First-principles data

r2SCAN gives Pd4Sr2P3 [I-4m2] a lattice constant a of 4.218 Å and a lattice constant c of 19.27 Å.
r2SCAN predicts that Bi substituting for Te (site 1 of 5) in CdHg7S3Te5 [P1] (1 in 10) has a lattice constant a of 4.444 Å, a lattice constant b of 7.763 Å, a lattice constant c of 15.59 Å, a mean distance from the doped site to its 4 nearest neighbours of 2.815 Å and a change in volume per atom of 0.327 %.
HSE06 gives Bi2CdK4 [R-3m] a lattice constant a of 6.184 Å, a lattice constant c of 30.33 Å, a density of 3.406 g/cm³, a mean distance to the nearest neighbour of 3.264 Å and a shortest distance between two atoms of 2.742 Å.
r2SCAN predicts that AlGa3B3N7 [R3m] has a lattice constant a of 2.925 Å and a lattice constant c of 50.42 Å.
PBEsol gives CuNiCo2 [P3m1] a lattice constant a of 2.465 Å, a lattice constant c of 8.071 Å, a density of 9.390 g/cm³, a mean distance to the nearest neighbour of 2.424 Å and a shortest distance between two atoms of 2.394 Å.
r2SCAN predicts that Zr substituting for Hf (11-fold site) in Hf2Ge [P-62m] (1 in 18) has a lattice constant a of 7.346 Å, a lattice constant c of 3.748 Å, a mean distance from the doped site to its 11 nearest neighbours of 3.069 Å and a change in volume per atom of 0.243 %.
r2SCAN predicts that ReAcMgO6 [P312] has a lattice constant a of 5.238 Å, a lattice constant c of 5.276 Å, a density of 7.068 g/cm³, a mean distance to the nearest neighbour of 1.975 Å and a shortest distance between two atoms of 1.886 Å.
r2SCAN gives Cu7Pd2 [P-31m] a lattice constant a of 4.527 Å, a lattice constant c of 6.265 Å, a density of 9.823 g/cm³, a mean distance to the nearest neighbour of 2.532 Å and a shortest distance between two atoms of 2.494 Å.